DFT results

With r²SCAN, we obtain for a (111)-oriented V₆CoIr surface in Pm-3 a surface energy of 3.12 J/m2.

Calculations on a (001)-oriented Sr₃Ga₄O₉ surface in P-1 with r²SCAN yield a surface energy of 0.94 J/m2.

With r²SCAN, we obtain for a (20-1)-oriented Ba₆Au₃Sb surface in P2₁/m a surface energy of 0.36 J/m2.

Calculations on the (011) surface of AgAsS in Pnma with r²SCAN yield a surface energy of 0.39 J/m2.

With r²SCAN, we obtain for a (0001)-oriented In₆TeO₁₂ surface in R-3 a surface energy of 0.84 J/m2.

With PBEsol, we obtain for a (101)-oriented Co₂NiGe₂ surface in Pmma (no spin) a surface energy of 2.08 J/m2.

With r²SCAN, we obtain for the (001) surface of Ra2ZrS4 in Pnma a surface energy of 0.30 J/m2.

Calculations on a (101)-oriented FeB-type NdPt surface with r²SCAN yield a surface energy of 1.15 J/m2.

Calculations on a (02-21)-oriented Zr₂IrAl₃ surface in R-3m with r²SCAN yield a surface energy of 1.88 J/m2.

Calculations on a (110)-oriented Sm₃GaS₆ surface in Pnnm with r²SCAN (remark: may be polar) yield a surface energy of 0.77 J/m2.

With r2SCAN+rVV10, we obtain for the (11-23) surface plane of SeF₆ (selenium hexafluoride) in R-3 a surface energy of 0.12 J/m2.

With r²SCAN, we obtain for a (130)-oriented CdAu₂SiO₄ surface in I-4 (remark: perhaps lowered by a distortion) a surface energy of 0.23 J/m2.

With r²SCAN, we obtain for a (311)-oriented Cs₁₆SeF₁₅ surface in Fm-3m (remark: perhaps lowered by a distortion) a surface energy of 0.13 J/m2.

With r²SCAN, we obtain for a (311)-oriented Ag₃TaS₄ surface in P-43m (remark: may be polar) a surface energy of 0.50 J/m2.

Calculations on a (011)-oriented RbPrZnSe₃ surface in Cmcm with r²SCAN yield a surface energy of 0.39 J/m2.

With r²SCAN, we obtain for a (111)-oriented MnIrSi surface in Pnma a surface energy of 2.00 J/m2.

With r²SCAN, we obtain for a (100)-oriented LaAu₂Ga₂ surface in P4/nmm a surface energy of 1.10 J/m2.

Calculations on a (010)-oriented CuCdAlTe₃ surface in Cm with r2SCAN+rVV10 yield a surface energy of 0.45 J/m2.

Calculations on a (311)-oriented β-pyrochlore CsOs₂O₆ surface with r2SCAN+rVV10 yield a surface energy of 1.05 J/m2.

Calculations on a (103)-oriented Sm₄Cu₅P₇ surface in I-42m with r²SCAN (remark: perhaps lowered by a distortion) yield a surface energy of 1.01 J/m2.

Calculations on a (10-11)-oriented MnCu₄In surface in P6₃mc with r²SCAN yield a surface energy of 1.53 J/m2.

Calculations on a (010)-oriented Ti₃MoGa₂ surface in Cmmm with r²SCAN yield a surface energy of 1.72 J/m2.

Calculations on a (10-10)-oriented BaBi₂S₄ surface in P-6 with r2SCAN+rVV10 yield a surface energy of 0.65 J/m2.

Calculations on a (01-15)-oriented ScTi₂N₂ surface in R-3m with r²SCAN yield a surface energy of 1.64 J/m2.